{"formula": "P-for-Ti substitution at the (113) twin interface in TiSi2 with the C54 structure", "case": "A = 0.72 nm² per solute, unit cell set with c > b > a", "xc": "DFT-PBEsol", "remark": "not checked against measurements; the fracture surfaces are metastable", "Rice-Wang ΔW_sep per solute, no solute migration to a better surface site after cleavage (< 0 embrittling) [eV]": -0.91}
{"formula": "polar Pca2₁ orthorhombic Hf0.5Zr0.5O2", "case": "Hf16Zr16O64 SQS supercell, one configuration, matched to the polar phase's (111) plane at 0% biaxial strain, own lowest-energy orientation", "xc": "DFT (LDA)", "remark": "not checked against measurements", "ΔE vs. polar Pca21 film [meV per formula unit]": 0.0}